## CsTiTe2 (space group C2/c, monoclinic), (0 0 1) surface, 5.9 Å thick film
r²SCAN results
VBM depth below vacuum: 4.53 eV

## Sc2Te3 (scandium sesquitelluride) (space group R-3c, rhombohedral), (0001) surface, 6.6 Å thick film
GGA-PBEsol results
VBM depth below vacuum: 4.65 eV

## As2O3 (arsenious oxide) (space group C2, monoclinic), isolated sheet, 1-layer
LDA results
VBM depth below vacuum: 6.16 eV

## BaSbSe2F (space group P21/c), sheet, 2 layers
rVV10 results
VBM depth below vacuum: 5.69 eV

## ordered Bi2S1.5Se1.5 (space group Pmc21, orthorhombic), (1 1 0) surface, 7.8 Å thick film
LDA results
VBM depth below vacuum: 5.48 eV

## ordered Sr0.75Ca0.25S (space group P4/mmm, tetragonal), (1 1 0) surface, 5.9 Å thick film
HSE results
VBM depth below vacuum: 5.21 eV

## ZrS2I2, Te replacing S (Te_S) (site 2 of 2) in a sheet, 1/12 substitution
r²SCAN results
VBM depth below vacuum: 6.13 eV

## Ti2VO6 (space group Pnnm, orthorhombic), (0 1 0) surface, 9.9 Å thick film
HSE results
VBM depth below vacuum: 7.23 eV

## ordered Cd0.25Zn0.75Te (space group R3m, rhombohedral), (11-20) surface, 10.9 Å thick film
HLE16 results
VBM depth below vacuum: 6.72 eV

## Pb3CdSnS5 (space group R3m, rhombohedral), (11-20) surface, 8.2 Å thick film
mBEEF results
VBM depth below vacuum: 5.02 eV

## ZrGe2O6, (10-11)-oriented slab, thickness ≈ 12 Å, indices referred to the ordered cell, Se substituted for the outermost O
HSE results
VBM depth below vacuum: 6.82 eV

## MgSnCoF6 (space group P312, trigonal), (11-20) surface, 5.3 Å thick film
HSE results
VBM depth below vacuum: 7.50 eV

## PbCdOCl2 (space group P21/c), (010) surface, 18.1 Å film
r²SCAN results
VBM depth below vacuum: 7.20 eV

## Ba2Cu2O3 (space group C2/m, monoclinic), (1 0 0) surface, 19.4 Å thick film
r²SCAN+D4 results
VBM depth below vacuum: 3.46 eV

## Pb4O2SBr2 (space group C2/m, monoclinic), (0 1 0) surface, 8.1 Å thick film
r²SCAN+rVV10 results
VBM depth below vacuum: 5.26 eV

## ordered CdS0.4Se0.6 (space group Imm2, orthorhombic), (1 0 0) surface, 4.2 Å thick film
LDA results
VBM depth below vacuum: 6.05 eV